{"compound": "Fm-3m NdSe(100) on Pnma LaYO3(001)", "method": "r2SCAN+rVV10", "remark": "this method failed a lab check: work of separation", "interface separation energy [J/m^2]": 1.08}